Relaxed structures from a DFT study of the gas-phase protolysis Rh(MeCp)(chd) + CH3CH2OH → Rh(CH3CH2O)(chd) + MeCpH; MeCpH: 1-methylcyclopentadiene, chd: 1,3-cyclohexadiene

They can include metastable forms and fragments. Learned potentials proposed many of the starting structures.

A free molecule (8 C, 13 H, 1 O and 1 Rh atoms, singlet), relaxed in ωB97X-D3(BJ):
23
pbc="F F F"
Rh 0.674 -0.918 0.779
C 0.223 -0.618 -2.557
H 0.2 -0.499 -3.653
H 0.355 0.376 -2.101
H -0.751 -1.018 -2.229
C 1.347 -1.552 -2.131
H 2.318 -1.145 -2.476
H 1.223 -2.534 -2.628
O 1.405 -1.755 -0.744
C 0.458 0.258 2.501
H 1.112 0.117 3.365
C -0.698 -0.537 2.31
H -0.981 -1.316 3.022
C -1.297 -0.391 1.009
H -2.047 -1.142 0.734
C -1.51 0.995 0.42
H -1.753 0.893 -0.648
H -2.388 1.463 0.899
C -0.241 1.847 0.609
H 0.171 2.148 -0.367
H -0.455 2.781 1.159
C 0.816 1.051 1.356
H 1.819 1.494 1.37

The products' complex (14 C, 21 H, 1 O and 1 Rh atoms, singlet), relaxed in ωB97X-D3(BJ):
37
pbc="F F F"
Rh 0.402 0.343 -0.023
C -2.388 -3.678 -0.304
H -2.307 -4.272 0.618
H -3.275 -3.028 -0.216
H -2.581 -4.368 -1.143
C -1.15 -2.87 -0.545
C -0.055 -2.777 0.239
H 0.1 -3.311 1.18
C 0.912 -1.83 -0.353
H 1.968 -1.777 -0.084
C 0.359 -1.312 -1.519
H 0.941 -0.828 -2.304
C -0.963 -2 -1.766
H -0.877 -2.635 -2.669
C -0.889 0.026 1.598
H -0.895 -0.946 2.093
C 0.066 1.039 1.959
H 0.83 0.837 2.714
C 0.12 2.168 1.123
H 0.967 2.846 1.255
C -1.116 2.774 0.48
H -0.805 3.289 -0.442
H -1.522 3.557 1.144
C -2.186 1.707 0.169
H -3.099 1.879 0.766
H -2.492 1.768 -0.887
C -1.663 0.309 0.449
H -2.274 -0.513 0.065
C 3.661 1.839 0.423
H 3.046 1.688 1.326
H 4.34 0.975 0.334
H 4.27 2.748 0.564
C 2.777 1.942 -0.817
H 2.138 2.847 -0.744
H 3.424 2.102 -1.704
O 2.025 0.781 -1.027
H -1.809 -1.317 -1.951
